Simulation summary

Task: estimate the vdW-DF-cx result for CsBrI2 (R-3m, no. 166).
Answer: elastic constant C33 45.42 GPa, elastic constant C44 1.98 GPa, Poisson's ratio (Hill average) 0.303, longitudinal speed of sound in a polycrystal 2.010 km/s, transverse speed of sound in a polycrystal 1.068 km/s and elastic Debye temperature 102.1 K

Task: estimate the DFT (PBEsol) result for SrMgSF2 (P4mm, no. 99).
Answer: elastic constant C33 54.36 GPa, elastic constant C44 23.87 GPa, Poisson's ratio (Hill average) 0.313, longitudinal speed of sound in a polycrystal 5.274 km/s, transverse speed of sound in a polycrystal 2.753 km/s and elastic Debye temperature 355.1 K

Q: What does HSE06 hybrid DFT give for Rb4SnP2 (R-3m, no. 166)?
A: The elastic constant C33 is 12.96 GPa, the elastic constant C44 is 6.01 GPa, the Poisson's ratio (Hill average) is 0.253, the longitudinal speed of sound in a polycrystal is 2.507 km/s, the transverse speed of sound in a polycrystal is 1.441 km/s and the elastic Debye temperature is 137.2 K.

Q: What does DFT (PBEsol) give for Hf2Nb2In (I4/mmm, no. 139)?
A: The elastic constant C33 is 159.7 GPa, the elastic constant C44 is 66.27 GPa, the Drude plasma energy (mean over directions) is 4.720 eV, the Drude plasma energy (in the basal plane) is 5.559 eV, the Drude plasma energy (along c) is 2.243 eV and the resistivity times mean free path, ρλ (mean over directions) is 10.51 10⁻¹⁶ Ω m².

Q: What does DFT (PBEsol) give for RbSbTe2 (R-3m, no. 166)?
A: The elastic constant C33 is 47.68 GPa, the elastic constant C44 is 18.89 GPa, the Poisson's ratio (Hill average) is 0.266, the longitudinal speed of sound in a polycrystal is 3.061 km/s, the transverse speed of sound in a polycrystal is 1.729 km/s and the elastic Debye temperature is 172.8 K.

Q: What does DFT (PBEsol) give for NiAu8 (I4/mmm)?
A: The elastic constant C33 is 194.2 GPa, the elastic constant C44 is 40.38 GPa, the Poisson's ratio (Hill average) is 0.433, the longitudinal speed of sound in a polycrystal is 3.387 km/s, the transverse speed of sound in a polycrystal is 1.162 km/s and the elastic Debye temperature is 155.1 K.

Task: estimate the DFT (PBEsol) result for CaRhSiN (P4/nmm, no. 129).
Answer: elastic constant C33 249.0 GPa, elastic constant C44 67.93 GPa, Poisson's ratio (Hill average) 0.293, longitudinal speed of sound in a polycrystal 6.443 km/s, transverse speed of sound in a polycrystal 3.483 km/s and elastic Debye temperature 465.1 K

Q: What does DFT (PBEsol) give for Ta4GaZnC2 (P-6m2, no. 187)?
A: The elastic constant C33 is 303.8 GPa, the elastic constant C44 is 132.2 GPa, the Poisson's ratio (Hill average) is 0.254, the longitudinal speed of sound in a polycrystal is 5.239 km/s, the transverse speed of sound in a polycrystal is 3.008 km/s and the elastic Debye temperature is 412.5 K.

Q: What does DFT (PBEsol) give for CaIrCoSi2 (I-4m2, no. 119)?
A: The elastic constant C33 is 219.5 GPa, the elastic constant C44 is 87.04 GPa, the Poisson's ratio (Hill average) is 0.237, the longitudinal speed of sound in a polycrystal is 5.880 km/s, the transverse speed of sound in a polycrystal is 3.454 km/s and the elastic Debye temperature is 456.7 K.

Task: estimate the HSE06 hybrid DFT result for NbWTiC3 (P3m1, no. 156).
Answer: elastic constant C33 340.5 GPa, elastic constant C44 71.84 GPa, Poisson's ratio (Hill average) 0.356, longitudinal speed of sound in a polycrystal 6.496 km/s, transverse speed of sound in a polycrystal 3.073 km/s and elastic Debye temperature 436.5 K

Q: What does DFT (PBEsol) give for Sr4Ga2Al (R-3m)?
A: The elastic constant C33 is 48.83 GPa, the elastic constant C44 is 17.60 GPa, the Poisson's ratio (Hill average) is 0.232, the longitudinal speed of sound in a polycrystal is 3.528 km/s, the transverse speed of sound in a polycrystal is 2.085 km/s and the elastic Debye temperature is 215.7 K.

Q: What does DFT (PBEsol) give for NaGaS2 (I4/mcm, no. 140)?
A: The elastic constant C33 is 100.7 GPa, the elastic constant C44 is 3.84 GPa, the highest zone-centre vibration of the computed cell is 382.0 cm⁻¹ and the Poisson's ratio (Hill average) is 0.334.